Calculated properties

Within r²SCAN, a suspended (001)-oriented film, 3.21 nm in thickness, of Al<sub>3</sub>Ti (I4/mmm) (D0_22, 15-layer slab with Al termination on both sides, T = 300 K, transport along [010], atomic-sphere projection) is found to have a fraction of the ballistic conductance carried by layer 7 from the top (Al) of 1.6 % and a layer-resolved ballistic conductance fraction (layer 8 from the top, mixed Al–Ti plane) of 14.7 %. A suspended (10-11)-oriented film, 1.9 nm in thickness, of Re (P6<sub>3</sub>/mmc) (18-atomic-layer slab, both surfaces Re-terminated and cut 0.35 Å above the next layer, T = 300 K, transport along [1-210], projected onto atomic spheres) was studied in r²SCAN, where its ballistic conductance projected onto layer 7 from the top, normalized to the total equals 4.4 %, its ballistic conductance projected onto layer 8 from the top, normalized to the total equals 4.6 % and its ballistic conductance projected onto layer 9 from the top, normalized to the total equals 5.0 %. Within r²SCAN, a suspended (110)-oriented film, 2.94 nm in thickness, of MoSi<sub>2</sub> (I4/mmm) (13 atomic layers thick, top surface covered by an ordered oxygen overlayer at 5.6 atoms nm⁻², T = 300 K, current ∥ [1-1-1], from atomic-sphere projections) is found to have a layer-resolved ballistic conductance fraction (layer 6 from the top, mixed Mo–Si plane) of 3.8 %, a layer-resolved ballistic conductance fraction (layer 7 from the top, mixed Mo–Si plane) of 3.7 %, a layer-resolved ballistic conductance fraction (layer 8 from the top, mixed Mo–Si plane) of 3.9 %, a layer-resolved ballistic conductance fraction (layer 9 from the top, mixed Mo–Si plane) of 4.2 %, a layer-resolved ballistic conductance fraction (layer 10 from the top, mixed Mo–Si plane) of 4.7 % and a layer-resolved ballistic conductance fraction (layer 11 from the top, mixed Mo–Si plane) of 5.2 %. A free-standing [100] nanowire (d = 0.94 nm) of Cu<sub>3</sub>Al (Pmmn) (cell axes a < b, 24 atoms in the 1D unit cell (Al<sub>6</sub>Cu<sub>18</sub>), T 300 K, current parallel to the wire, sphere-projected) was studied in r²SCAN, where its ballistic conductance fraction at undercoordinated sites equals 77.0 %. Within PBEsol, a suspended (100)-oriented film, 1.21 nm in thickness, of Ni (Fm-3m) (7-layer slab at 300 K, current in the [011] direction, from site projections within atomic spheres) is found to have a ballistic conductance projected onto layer 1 from the top, normalized to the total of 14.0 %, a ballistic conductance projected onto layer 2 from the top, normalized to the total of 13.8 %, a ballistic conductance projected onto layer 3 from the top, normalized to the total of 14.5 % and a ballistic conductance projected onto layer 4 from the top, normalized to the total of 15.4 %. A free-standing 1.15 nm diameter [100] nanowire of OsSi (Pm-3m) (24 atoms per repeat, as Os12Si12, 300 K, current along the wire, by projection on atomic spheres) was studied in r²SCAN (remark: magnetic here, unlike the bulk, perhaps spuriously; another spin state competes; another spin state is nearly tied, and may conduct very differently), where its ballistic conductance fraction at undercoordinated sites equals 81.0 %. Within PBEsol, a free-standing 0.68 nm thick (111) film of Pt (Fm-3m) (3 atomic layers, with 7.5 F atoms/nm² adsorbed in an ordered layer on the top face, 300 K, current along [10-1], by projection on atomic spheres) is found to have a proportion of the total ballistic conductance G<sub>bal</sub> in the fluorine adlayer of 1.4 %, a ballistic conductance projected onto layer 1 from the top, normalized to the total of 31.1 %, a ballistic conductance projected onto layer 2 from the top, normalized to the total of 36.5 % and a ballistic conductance projected onto layer 3 from the top, normalized to the total of 30.9 %. Within r²SCAN, a free-standing [100] nanowire (d = 0.96 nm) of OsAl (Pm-3m) (periodic Al<sub>8</sub>Os<sub>8</sub> cell of 16 atoms, current parallel to the wire at 300 K, weighted by atomic-sphere projections) (remark: partly reconstructed from the ideal cut) is found to have a ballistic conductance fraction at undercoordinated sites of 71.0 %. Within r²SCAN, a suspended (111)-oriented film, 3.07 nm in thickness, of Al<sub>3</sub>Sc (Pm-3m) (13 atomic layers thick, top surface covered by an ordered oxygen overlayer at 3.5 atoms nm⁻², T = 300 K, current ∥ [10-1], from atomic-sphere projections) is found to have a layer-resolved ballistic conductance fraction (layer 6 from the top, mixed Al–Sc plane) of 8.6 %, a layer-resolved ballistic conductance fraction (layer 7 from the top, mixed Al–Sc plane) of 8.2 %, a layer-resolved ballistic conductance fraction (layer 8 from the top, mixed Al–Sc plane) of 7.9 %, a layer-resolved ballistic conductance fraction (layer 9 from the top, mixed Al–Sc plane) of 7.8 %, a layer-resolved ballistic conductance fraction (layer 10 from the top, mixed Al–Sc plane) of 6.6 % and a layer-resolved ballistic conductance fraction (layer 11 from the top, mixed Al–Sc plane) of 6.4 %. A free-standing 1.9 nm thick (0001) film of VSi2 (P6222) (9 atomic layers, 300 K, current along [11-20], by projection on atomic spheres) was studied in r²SCAN (remark: magnetic here, unlike the bulk, perhaps spuriously), where its layer-resolved ballistic conductance fraction (layer 7 from the top, mixed V–Si plane) equals 12.2 %, its layer-resolved ballistic conductance fraction (layer 8 from the top, mixed V–Si plane) equals 9.7 % and its layer-resolved ballistic conductance fraction (layer 9 from the top, mixed V–Si plane) equals 8.8 %. A suspended (101)-oriented film, 0.67 nm in thickness, of Os<sub>2</sub>Al<sub>3</sub> (I4/mmm) (atomic layers: 11, termination: Al on both faces, as-cut spacing to next Al layer: 0.59 Å, temperature: 300 K, transport direction: [010], projection: atomic spheres) was studied in r²SCAN, where its fraction of the ballistic conductance carried by layer 1 from the top (Al) equals 1.5 %, its fraction of the ballistic conductance carried by layer 2 from the top (Al) equals 3.0 %, its fraction of the ballistic conductance carried by layer 3 from the top (Os) equals 29.3 %, its fraction of the ballistic conductance carried by layer 4 from the top (Os) equals 14.2 %, its fraction of the ballistic conductance carried by layer 5 from the top (Al) equals 1.6 % and its fraction of the ballistic conductance carried by layer 6 from the top (Al) equals 0.9 %. Within r²SCAN, a free-standing 0.83 nm thick (110) film of HfSi2 (Cmcm) (14 atomic layers, both faces Si-terminated and cut 0.38 Å above the next Si layer, 300 K, current along [001], by projection on atomic spheres) is found to have a fraction of the ballistic conductance carried by layer 1 from the top (Si) of 7.4 %, a fraction of the ballistic conductance carried by layer 2 from the top (Si) of 5.7 %, a fraction of the ballistic conductance carried by layer 3 from the top (Si) of 7.3 %, a fraction of the ballistic conductance carried by layer 4 from the top (Hf) of 12.6 %, a fraction of the ballistic conductance carried by layer 5 from the top (Hf) of 11.9 % and a fraction of the ballistic conductance carried by layer 6 from the top (Si) of 3.5 %. Within r²SCAN, a suspended (001)-oriented film, 2.34 nm in thickness, of TaAs (I4<sub>1</sub>md) (asymmetrically terminated, 16 atomic layers with Ta topmost, temperature 300 K, transport axis: in-plane <100> with the smaller conductance, atomic-sphere-projected) (remark: a lower magnetic state may have been missed; the relaxation wasn't fully converged; magnetic here, unlike the bulk, perhaps spuriously) is found to have a fraction of the ballistic conductance carried by layer 13 from the top (Ta) of 6.9 %, a fraction of the ballistic conductance carried by layer 14 from the top (As) of 1.9 %, a fraction of the ballistic conductance carried by layer 15 from the top (Ta) of 8.0 % and a fraction of the ballistic conductance carried by layer 16 from the top (As) of 10.1 %. A suspended (100)-oriented film, 1.75 nm in thickness, of CoSi (P2<sub>1</sub>3) (32-atomic-layer slab, both sides Co/Si-terminated and cleaved 0.87 Å above the next Co/Si plane, top side covered by an ordered O overlayer (5.2 atoms nm⁻²), at 300 K, current parallel to the more conductive in-plane <100> axis, atomic-sphere projection) was studied in r²SCAN (remark: magnetic here, unlike the bulk, perhaps spuriously), where its fraction of the ballistic conductance carried by layer 30 from the top (Si) equals 1.6 %, its fraction of the ballistic conductance carried by layer 31 from the top (Si) equals 1.5 % and its fraction of the ballistic conductance carried by layer 32 from the top (Co) equals 7.5 %. A suspended (0001)-oriented film, 1.19 nm in thickness, of Co (P6<sub>3</sub>/mmc) (6 atomic layers thick, top surface covered by an ordered hydrogen overlayer at 9.6 atoms nm⁻², T = 300 K, current ∥ [11-20], from atomic-sphere projections) was studied in PBEsol, where its ballistic conductance projected onto layer 6 from the top, normalized to the total equals 18.9 %.